Simulation summary

Crystal	Case	Theory	Remark	Result
fluorinated ZnO(10-10) (wurtzite) with F at 11.9 per nm²	I atom (in H2ISi; bonded to Si) of reacted SiH2I2 (split into FH2ISi (with F from the slab, with no bond to the surface) and I (on Zn)), adsorbate coverage of 0.75 per nm²	r2SCAN+rVV10	the surface is metastable, as it has a lower form; other products may be lower	d_I-Si 2.43 angstrom; vertical position with respect to the top non-H surface atom prior to adsorption 3.1 angstrom
Cl/Si(100)-(2×1) (1 ML, one Cl per dimer atom)	I atom (bonded to Si of the surface) of reacted TiI4 (split into ClI3Ti (with Cl from the slab, with no bond to the surface) and I (on Si)), adsorbate coverage of 0.85 per nm²	r2SCAN+rVV10	other products may be lower	distance from adsorbate I to the bonded surface Si atom 2.45 angstrom; vertical position with respect to the top non-H surface atom prior to adsorption 0.4 angstrom